cubic SrTiO3 (Pm-3m), interstitial Cl | r2SCAN, against HSE06's band edges | defect's donor level, below the conduction-band bottom: 2.05 eV | defect's acceptor level, above the valence-band top: 1.59 eV | defect's deepest level, from the nearer band edge: 1.59 eV